Calculated properties

hybrid DFT (HSE06) run on YWN3 in Ama2, (100) surface, 7.5 Å film finished: calculated band gap = 3.10 eV